Relaxed structures from a DFT study of the aqueous cleavage of the Si-Si bond of Si(SiH3)3-SiH3 (a cluster model of silicon) by acid hydrolysis with H3O⁺; 3 further explicit waters

They can include metastable forms and fragments. Learned potentials proposed many of the starting structures.

The reactants' complex (21 H, 4 O and 5 Si atoms, charge +1, singlet), relaxed in B3LYP-D4 in a continuum of water:
30
pbc="F F F"
Si -1.3 1.611 1.488
Si -0.213 1.841 -0.577
Si -0.04 -0.214 -1.696
Si 1.943 2.703 -0.25
Si -1.449 3.329 -1.905
O 0.989 -4.023 -0.852
O 0.306 -2.912 1.37
O -2.134 -2.102 1.219
O 1.921 -0.979 1.91
H -0.577 0.669 2.381
H -1.369 2.934 2.164
H -2.685 1.11 1.291
H 0.246 0.012 -3.138
H 1.059 -1.034 -1.124
H -1.309 -0.982 -1.585
H 2.766 1.73 0.519
H 1.894 3.982 0.506
H 2.61 2.949 -1.556
H -2.808 2.785 -2.171
H -0.766 3.547 -3.208
H -1.594 4.641 -1.222
H 0.589 -3.341 0.486
H -2.363 -1.741 0.347
H 1.47 -3.4 -1.422
H 0.924 -2.12 1.563
H 1.598 -4.769 -0.723
H -2.757 -2.833 1.36
H -0.658 -2.581 1.282
H 2.229 -0.521 1.11
H 1.479 -0.29 2.433

The products' complex (21 H, 4 O and 5 Si atoms, charge +1, singlet), relaxed in B3LYP-D4 in a continuum of water:
30
pbc="F F F"
Si -0.874 3.173 -1.237
Si -0.978 1.308 0.196
Si -0.796 1.982 2.438
Si -3.004 0.163 -0.17
Si -0.261 -2.798 1.07
O 2.676 -0.032 0.802
O 0.851 -1.077 -2.328
O 0.339 0.296 -0.095
O 3.349 -1.363 -1.191
H -2.016 4.084 -0.96
H 0.396 3.921 -1.037
H -0.945 2.742 -2.66
H -0.867 0.81 3.35
H -1.917 2.906 2.751
H 0.491 2.69 2.671
H -3.27 -0.855 0.879
H -4.113 1.155 -0.161
H -2.982 -0.514 -1.494
H -0.62 -1.777 2.082
H 1.198 -2.763 0.813
H -0.997 -2.541 -0.191
H -0.632 -4.142 1.58
H 3.034 -0.639 0
H 2.673 -0.572 1.613
H 0.802 -0.608 -3.177
H 0.294 -1.866 -2.438
H 0.428 -0.175 -0.967
H 1.693 0.158 0.546
H 2.496 -1.372 -1.691
H 3.551 -2.293 -0.996

An intermediate (21 H, 4 O and 5 Si atoms, charge +1, singlet), relaxed in B3LYP-D4 in a continuum of water:
30
pbc="F F F"
Si 3.595 1.236 0.908
Si 1.274 0.876 1.107
Si 0.639 -0.516 2.906
Si -0.138 2.664 0.501
Si 1.176 -0.335 -1.608
O -1.727 -0.099 0.67
O -3.052 0.335 -1.672
O -2.313 -2.138 -2.655
O -0.596 -2.256 -0.51
H 4.038 1.752 2.226
H 4.262 -0.054 0.605
H 3.871 2.228 -0.158
H 1.719 -0.438 3.919
H -0.637 -0.024 3.474
H 0.505 -1.904 2.407
H -1.221 2.794 1.5
H -0.67 2.403 -0.857
H 0.693 3.894 0.484
H -0.168 -0.163 -2.167
H 2.055 0.821 -1.883
H 1.873 -1.621 -1.753
H -2.249 0.134 -0.141
H -2.353 -0.043 1.406
H 0.956 -0.256 -0.034
H -2.596 1.009 -2.199
H -2.831 -0.525 -2.107
H -1.707 -2.35 -1.905
H -3.025 -2.792 -2.6
H -1.074 -1.636 0.092
H -0.299 -2.995 0.042
